Computed values

Hg2As2O7 (space group C2/c) by r²SCAN → net moment 0.00 μB/atom
SnPBr (space group P3m1) by r2SCAN+rVV10 → net moment 0.00 μB/atom
Na2LiGa3Te6 (space group Fdd2) by r²SCAN → electronic permittivity by r2SCAN 6.27
Li$_3$AuS$_2$ (space group Ibam) by r2SCAN+D4 → mean electron mass 0.43 m_e
KSiBO$_4$ (space group Pna2$_1$) by r²SCAN → volume 12.0 Å³/atom
BaBr$_2$F (space group Cmce) by HSE06 → theoretical least direct gap 3.31 eV
KCeIO$_6$ (space group P312) by r²SCAN → net moment 0.00 μB/atom
zinc silicate (Zn$_2$SiO$_4$) (space group I-42d) by r²SCAN → hole mass in the heaviest direction 8.96 mₑ, holes' distance to the next band at their edge 0.15 eV, electrons' least distance to the next band, among the states near their edge 3.79 eV, holes' least distance to the next band, among the states near their edge 0.03 eV
Nb$_2$N$_3$ (space group P-4m2) by r²SCAN → volume 10.3 Å³/atom
Li$_6$GaAs$_3$ (space group R-3c) by r2SCAN+D4 → energy of formation -0.66 eV/atom
CaAu (space group Pm-3m) by r2SCAN, from the Fermi surface → mean plasma frequency 7.09 eV
potassium hexafluoroplatinate(IV) (K$_2$PtF$_6$) (space group P-3m1) by r²SCAN → electronic permittivity 2.36, lowest optical vibration at Γ 53 cm⁻¹, highest vibration at Γ, with the longitudinal shift 614 cm⁻¹